| Formula | Space group | System | Theory | Remark | Result |
|---|---|---|---|---|---|
| CdInPSe | R3m | - | vdW-DF | - | computed band gap E_g 0.64 eV |
| SrAgP | P63/mmc | (11-20) surface, 8.7 Å film | HSE06 hybrid DFT | - | IP 3.78 eV |
| La₉Ga₄ intermetallic | I4/m | (001) face, 7.6 Å film | HSE06 hybrid DFT | - | computed band gap E_g 0.00 eV |
| AuBi2Sb | R-3m | (10-10) surface, 11.2 Å film | r2SCAN+SOC | - | near-Fermi-level density of states (DOS, window half-width ≈ 0.2 eV) 0.457 states/eV per atom |
| Sr2IrN2 | I4/mmm | (001) surface, 18.6 Å film | vdW-DF-cx | - | near-Fermi-level density of states (DOS, window half-width ≈ 0.2 eV) 0.747 states/eV per atom |
| PbGeGa2F10 | C2 | - | AM05 | doubtful: it includes the strain energy of another functional's geometry | heat of formation -2.54 eV/atom |
| FeRhNi₂ intermetallic | I4/mmm | neutral V(Rh), 36-atom cell | r2SCAN meta-GGA | - | mean radial displacement of the defect's first coordination shell (positive outward) -0.039 Å; maximum atomic displacement in the host lattice 0.113 Å |
| In₅GaP₂Sb₄ | Cm | neutral V(In) (site 1 of 5), 24-atom cell, from the pure elements | r2SCAN meta-GGA | - | energy of formation 2.81 eV |
| MnC₂O₆ | R-3 | two-dimensional crystal, 1 layer | PBEsol+DMFT | - | maximum dynamically screened moment of a d shell in the paramagnetic state 2.977 Bohr magnetons; highest instantaneous on-site magnetic moment of the d electrons 3.171 Bohr magnetons |
| InAl₅ intermetallic | P4/mmm | Zn(Al) (site 1 of 3), 1 in 20 | MS-PBEl | doubtful: the k-mesh, or the interpolation on it, may be too coarse | substitution energy 0.01 eV |
| In₃Ga₃P₂As₄ | P3m1 | neutral V(Ga) (site 2 of 3), 48-atom cell | HSE06 hybrid DFT | doubtful | computed largest gap near E_F 0.406 eV; total spin magnetic moment of the cell 0.500 Bohr magnetons; largest on-site spin moment 0.060 Bohr magnetons |
| AgInHfS₄ (silver indium hafnium sulfide) | Imma | Ge(In), 1 in 4 | DFT (PBEsol) | - | substitution energy 0.95 eV |
| Cr₃WB₄ (chromium tungsten boride) | Pc | - | SevenNet-0 (machine-learned potential) | - | G_VRH 85.66 GPa; E_VRH 234.8 GPa; highest Γ-point phonon frequency of the simulation cell 687.2 cm^-1; enthalpy of mixing ΔH_mix from the I41/amd end members CrB and WB 16.74 meV per atom; Poisson's ratio (Voigt–Reuss–Hill average) 0.370; longitudinal sound speed in the polycrystalline material 6.867 km s⁻¹ |
| CuAl2-type FeGe₂ | - | Ni(Ge), 1 in 16 | r2SCAN meta-GGA | - | unit-cell parameter a 5.908 Å; c lattice constant 4.860 Å; avg. dopant–NN distance (15 neighbors) 2.837 Å; volume change per atom -1.617 % |
| V₄MoIr₅ intermetallic | P4/mmm | (110) face, 5.8 Å film | PET-MAD-S 1.6 (machine-learned potential) | - | surface energy σ 3.24 J m-2 |
| Ga2Si2O7 | P21/c | (010) surface, 14.1 Å film | HSE06 hybrid DFT | - | computed direct gap E_g,dir 4.752 eV |